Calculated properties

Calculations on C54-TiSi2 with DFT (r2SCAN) yield a density of states within about 0.4 eV of the Fermi level of 0.325 states/eV per atom.
Calculations on the point defect V_Ge^0 (site 11 of 11) in Ge11C (P3m1, #156) (36-atom cell) with DFT (r2SCAN) yield a density of states within about 0.4 eV of the Fermi level of 0.203 states/eV per atom.